Calculated properties

MnMgO$_{2}$ [Cm] | PBE | mean distance from the Mn site to its 4 nearest neighbours 2.044 Å